Calculated properties

A (100)-cut slab of AgAuPd (about 9 Å thick, orientation given in the ordered crystal's axes, with magnesium in place of the outermost silver) was studied in HSE, where its density of states within about 0.2 eV of the Fermi energy equals 0.296 states/eV per atom.
The (101) face of Ru4NbHf5 (space group P4/mmm, no. 123) (film 12.6 angstroms in thickness) was studied in HSE, where its density of states within about 0.2 eV of the Fermi energy equals 0.334 states/eV per atom.
Within HSE12s, the (311) face of Pt (film 4.7 angstroms in thickness) is found to have a density of states within about 0.2 eV of the Fermi energy of 0.799 states/eV per atom.
Within GGA-PBEsol, the (100) face of Pt2GdGe2 (space group P4/nmm, no. 129) (film 8.5 angstroms in thickness) is found to have a density of states within about 0.2 eV of the Fermi energy of 0.573 states/eV per atom, an electron spin polarization in an energy window around EF of -28.60 % and a largest single-site spin moment (m_max) of 6.952 Bohr magnetons.
The (0001) face of Cu3Pd3Cr (space group P63/m, no. 176) (film 8.8 angstroms in thickness) was studied in r²SCAN (remark: not the ground state), where its density of states within about 0.2 eV of the Fermi energy equals 0.708 states/eV per atom, its electron spin polarization in an energy window around EF equals 48.53 % and its largest single-site spin moment (m_max) equals 3.697 Bohr magnetons.
GaAu2CaGe (space group P4/nmm, no. 129) was studied in v2-sregTM, where its density of states within about 0.2 eV of the Fermi energy equals 0.409 states/eV per atom.
The (100) face of Co2Ti2Y (space group I4/mmm, no. 139) (film 8.2 angstroms in thickness) was studied in r2SCAN+rVV10, where its density of states within about 0.2 eV of the Fermi energy equals 1.108 states/eV per atom.
Within r2SCAN+SOC, the (100) surface of TaNbNi (space group Fddd) (6.3 Å film) is found to have a density of states within about 0.2 eV of the Fermi energy of 1.131 states/eV per atom.
Within r2SCAN+rVV10, Ta2ReS5Se (space group Cm) is found to have a density of states within about 0.2 eV of the Fermi energy of 0.365 states/eV per atom.
The (010) face of MoNb5 (space group Cmmm, no. 65) (film 6.8 angstroms in thickness) was studied in LDA, where its density of states within about 0.2 eV of the Fermi energy equals 1.179 states/eV per atom.
The (110) face of ZnNiCoTi (space group F-43m, no. 216) (film 10.2 angstroms in thickness) was studied in HSE, where its density of states within about 0.2 eV of the Fermi energy equals 0.421 states/eV per atom.
Within r2SCAN+rVV10, the (10-10) face of Al4NiRh2Ir (space group R-3m, no. 166) (film 3.6 angstroms in thickness) is found to have a density of states within about 0.2 eV of the Fermi energy of 0.340 states/eV per atom.
RhMg2Si (space group P63/mmc, no. 194) was studied in r²SCAN, where its density of states within about 0.2 eV of the Fermi energy equals 0.207 states/eV per atom.
Within LDA, the (0001) face of Co (space group P6/mmm, no. 191) (film 3.2 angstroms in thickness) is found to have a density of states within about 0.2 eV of the Fermi energy of 1.821 states/eV per atom, an electron spin polarization in an energy window around EF of -75.82 % and a largest single-site spin moment (m_max) of 1.908 Bohr magnetons.
Within r2SCAN+SOC, Al2Rh3W (space group P4/mmm, no. 123) is found to have a density of states within about 0.2 eV of the Fermi energy of 0.289 states/eV per atom.
Within r²SCAN, IrCs2Cl4Br2 (space group I4/mmm, no. 139) is found to have a density of states within about 0.2 eV of the Fermi energy of 0.683 states/eV per atom, an electron spin polarization in an energy window around EF of -94.43 % and a largest single-site spin moment (m_max) of 0.565 Bohr magnetons.